Task: estimate the LAK on r2SCAN geometries result for a Zn atom (bonded to 5 O; 2.92 Å from the defect) at an O vacancy holding one H (charge -1; as H on metal; the missing O was bonded to 2 In, 1 Ga and 1 Zn; nearest metals In at 1.3 Å, In at 2.1 Å, Ga at 2.3 Å, Zn at 2.7 Å and Ga at 3.4 Å) in melt-quenched amorphous InGaZnO$_4$ (quench rate 3 K/ps) (remark: such values missed their lab check; a learned potential made the glass; metals trap two of the electrons, and in HSE06 such forms are almost never as stable as charge +1).
Answer: ⁶⁷Zn quadrupole coupling constant (C_Q) -26.8 MHz